Simulation summary

Q: What does EAM (force field) give for intermetallic Pt₂Au (0001) [P3̄m1] (7.0 Å thick film)?
A: The surface energy σ is 1.64 J/m^2.

Task: estimate the AM05 result for a (001) thin film of intermetallic SrPd₅Bi₂ (film thickness ~12 Å, plane indexed on the ordered lattice, As replacing the outermost Bi atoms).
Answer: work function φ 4.62 eV

Q: What does HSE06 give for Ta9Ni2S6 [P-62m]?
A: The density of states within about 0.4 eV of the Fermi energy is 0.297 states/eV per atom.

Q: What does r2SCAN give for YHo2Cs3Se6 [C2/m] (remark: not the ground state)?
A: The net magnetization is 0.67 μB/atom.